## the gas-phase dissociative electron attachment e⁻ + Ir(Me-amd)(C2H4)2 → Ir(C2H4)2 + Me-amd⁻, Me-amd: N,N'-dimethylacetamidinato
B2GP-PLYP-D3(BJ)//ωB97X-D3(BJ) results
remark: not checked against measurements
thermochemical reaction threshold ΔE(0 K): 2.03 eV

## Al (space group Fm-3m), Fe on Al's site
RPBE results
local magnetic moment on the solute atom: 1.5 μB
defect-induced change in total magnetic moment: 1.3 μB

## Pt(MeCp)(CH3)3 adsorbed on Si-terminated PtSi(011) (axes b < a < c) precovered with 3.8 N(CH3)2 per nm², simulation cell of 1.58 nm² in the surface plane
RPBE//rev-vdW-DF2 results
remark: the same calculation in rev-vdW-DF2 missed its lab check on clean surfaces
surface binding energy of the adsorbate, Eb (negative if bound): 0.35 eV

## isolated neutral B–Cu atom pair, collision: head-on, energy: CM frame, electronic state: lowest found
scalar-relativistic PBE0 results
remark: not checked against measurements
apsis of the collision at 1 eV: 1.389 Å
apsis of the collision at 3 eV: 1.297 Å
apsis of the collision at 10 eV: 1.119 Å
apsis of the collision at 30 eV: 0.908 Å
apsis of the collision at 100 eV: 0.687 Å
apsis of the collision at 300 eV: 0.508 Å

## 3C-SiC (space group F-43m), interstitial C, 3C polytype, charge +1, spin 1/2, about D2 symmetry, nucleus: Si with 4 C at 1.83 to 1.87 Å, 1.83 Å from the atom with the most spin, mean of 4 alike
PBEsol on HSE06 geometries results
remark: the isotropic part lacks core polarization
isotropic hyperfine interaction with the ²⁹Si nucleus: -54.4 MHz
axial component b of the ²⁹Si hyperfine tensor (A∥ = a + 2b): -5.50 MHz

## clean Ru(0001) vs. amorphous SiO2 with 4.1 OH/nm², initial uptake of bis(cyclopentadienyl)ruthenium after the inhibitor 3-hexyne (100 Pa; a layer with a one-molecule gap in each cell wherever it stays), precursor partial pressure 10 Pa
transition-state theory on rev-vdW-DF2//r2SCAN+rVV10 (no better than guessing on published processes) results
remark: this method missed its lab check on sticking probabilities; first steps on ideal surfaces, not a film's selectivity; one patch of a glass that a learned potential made; the slab has a lower form; this approach missed its lab check on selectivity; uptake on Ru(0001) is rough
log10 of the relative uptake rate on Ru(0001) versus SiO2 at 150 °C: 4.6
log10 of the relative uptake rate on Ru(0001) versus SiO2 at 250 °C: 2.8
log10 of the relative uptake rate on Ru(0001) versus SiO2 at 350 °C: 1.6

## Al(N(CH3)2)F2 adspecies on the Al-terminated (110) surface of Al3Ta
detailed balance with unit sticking on optB88-vdW//rev-vdW-DF2 results
remark: the same calculation in rev-vdW-DF2 missed its lab check on binding energies
log10 k_des (s⁻¹) at 200 °C: -10.4
log10 k_des (s⁻¹) at 300 °C: -5.4
log10 k_des (s⁻¹) at 400 °C: -2.0

## amorphous Si2N2O, one He atom, at one cell's bottleneck, in a ring of 5 Si, 3 N and 2 O atoms, centred 1.58 Å from the nearest atom of the undisturbed glass, closest contact He to O 1.99 Å
PBE0-D3(BJ) on r2SCAN+rVV10 geometries results
remark: not checked against measurements; a learned potential made the glass
percolation barrier for permeation through the glass, measured from the free gas: 1.52 eV
activation energy for diffusion, from the most stable site to the top of the easiest path through the glass: 1.52 eV

## SiMe2Cl2 adsorbed on α-cristobalite SiO2(101) with 2.4 OSiMe3 and 2.4 OH per nm², molecular adsorption, coverage 0.61 nm⁻²
HSE06-D3//r2SCAN+rVV10 results
remark: not checked against measurements; one of several forms of this termination
adsorption energy, negative when adsorption is favourable: -0.50 eV

## oxygen at the coincidence interface joining Cu(111) to bcc Ta(110), minimum-energy site, one solute / 0.78 nm², 14:10 surface supercell match, θ = 10.2°, Ta strains 3.1% and -2.7%
r2SCAN results
remark: an idealized interface, with no sites tried inside the Ta
shortest O–Ta interatomic distance involving the solute: 2.05 Å
O solute charge from Bader analysis: -1.39 e
V_Vor(O solute): 11.1 Å^3

## a-InGaZnO (In:Ga:Zn = 2:2:1), O atom (bonded to 2 In and 2 Ga; 3.56 Å from the defect) at interstitial H (charge -1; as H on metal; nearest metals Zn at 1.6 Å, In at 2.3 Å, In at 2.6 Å, Ga at 3.4 Å and In at 3.6 Å)
LAK on r2SCAN geometries results
remark: such values missed their lab check; a learned potential made the glass; usually not the lowest form at this charge; the sign means little, as η is near 1
¹⁷O quadrupolar coupling constant C_Q: -2.67 MHz

## bare (10-10) face of AlN, Cl atom (bonded to Ti, and to Al of the surface; one of 4 alike) of intact adsorbed TiCl4, areal coverage of 1.08 per square nanometer
r2SCAN+rVV10 results
remark: partly dissociated, with a bond stretched by over 18%
interatomic distance between bonded Cl and Ti atoms: 2.57 Å
Cl–Al bond length to the surface: 2.32 Å
height above the topmost non-hydrogen atom of the adsorbate-free surface: 2.1 Å

## gas-phase reaction AsH2(iPr) → AsH3 + propene
CCSD(T)//PBE0-D3(BJ) results
remark: not checked against measurements
ΔH‡_298K for a single step: 251.1 kJ/mol

## Ca-doped polar orthorhombic HfO2 (Pca2₁) with Ca on 3.12% of cation sites and charge-compensating vacancies on 1.56% of O sites, (001) layer biaxially strained by -1%, one Hf31CaO63 quasirandom cell, no configurational averaging
LDA results
remark: not checked against measurements
orientationally averaged static dielectric constant, clamped cell: 20.3
through-thickness static dielectric constant at fixed strain: 21.1
one third of the trace of the optical dielectric tensor: 5.10
εa at fixed strain (static, long axis): 18.2
ε22^S (static): 21.7
static dielectric constant parallel to the polarization axis c at constant strain: 21.1

## alpha-CaF2, Li_i, using elemental reference phases for the atomic chemical potentials
rev-vdW-DF2 with HSE06 band edges results
remark: a lower state may be missing; not checked against measurements
formation energy for EF in the middle of the band gap: -1.24 eV
lowest-formation-energy charge state at midgap: 1 e

## gas-phase reaction Co(Me-amd)2 → Co(Me-amd)(CH3) + CH3NCNCH3, Me-amd: N,N'-dimethylacetamidinate
optB88-vdW//PBE0-D3(BJ) results
remark: not checked against measurements; a ground state's spin is unsure
molar reaction enthalpy at 298 K: 210.1 kJ/mol

## low-density amorphous InGaZnO4 (4.75 g/cm³), H atom (neighbours Zn at 1.68 Å (which has 3 O), In at 1.90 Å (5 O); nearest O at 2.69 and 2.79 Å) at interstitial H (charge -1; as H on metal; nearest metals Zn at 1.7 Å, In at 1.9 Å, In at 3.4 Å, Zn at 3.5 Å and Ga at 3.5 Å)
LAK on r2SCAN geometries results
remark: such values missed their lab check, which had only other elements; a learned potential made the glass; usually not the lowest form at this charge; includes a lasting rearrangement of the glass
NQCC C_Q for ²H: 0.057 MHz
asymmetry parameter η of the electric field gradient tensor: 0.47

## hexagonal La2O3, N_O–N_O complex, ground-state configuration in each charge state
HSE06 results
remark: the supercell may bias an open shell's anisotropy; not checked against measurements
lowest principal elastic dipole moment at charge +2 and EF = Ev (positive sign: defect expands the lattice): 11.6 eV
intermediate principal component of the defect elastic dipole in charge state +2, Fermi energy at the valence-band maximum, positive for a defect that expands the host: 12.0 eV
highest principal component of the elastic dipole tensor, P_max (charge state +2, Fermi level at the valence band maximum, positive for expansion of the host): 13.3 eV

## TiSi2 (space group No. 70), freestanding (001) thin film (t = 0.64 nm), cell with a < b < c, thickness: 3 atomic layers, top-face H coverage: 5.1 at./nm² (ordered adlayer), 300 K, transport direction: [1-10], site-projected in atomic spheres
r2SCAN results
ballistic conductance fraction on the H adatoms: 0.4 %
relative contribution of atomic layer 1 from the top (titanium and silicon) to the ballistic conductance: 34.9 %
relative contribution of atomic layer 2 from the top (titanium and silicon) to the ballistic conductance: 26.2 %
relative contribution of atomic layer 3 from the top (titanium and silicon) to the ballistic conductance: 38.5 %

## F_i in a-In-Ga-Zn-O (In:Ga:Zn = 1:1:2), fluoride site at q = -1, bond lengths F–Zn 2.05 Å and F–In 2.12 Å, EF at the CBM, referenced to ½F2
DD-PBE0 results
remark: a learned potential made the glass; not checked against measurements; one site in one model
formation energy in charge state -1: -3.59 eV

## SiHF2 on Mo(321)
rev-vdW-DF2 results
shortest F-Mo distance (adsorbate F, surface Mo): 2.29 Å
shortest Si-Mo distance (adsorbate Si, surface Mo): 2.50 Å
shortest H-Mo distance (adsorbate H, surface Mo): 1.86 Å
longest F–Si bond in the adsorbed species: 1.73 Å
Si–H bond length in the adsorbate: 1.68 Å

## ion-pair production in the gas phase (e + FeF(CO)4 → CO⁺ + FeF(CO)3⁻ + e)
r2SCAN-D4//ωB97X-D3(BJ) results
remark: not checked against measurements; the double hybrid and the other functionals disagree
thermochemical reaction threshold ΔE(0 K): 12.14 eV

## a single H adatom on W(110)
r2SCAN+rVV10 results
remark: not checked against measurements
atomic adsorption energy with respect to the isolated atom (negative means binding): -3.219 eV

## bis(cyclopentadienyl)ruthenium adsorbed on a bare Ta(110) slab, molecular adsorption, coverage 0.81 nm⁻²
vdW-DF2 results
remark: partly dissociated, with a bond stretched by over 18%
shortest adsorbate–surface Ru–Ta distance: 2.75 Å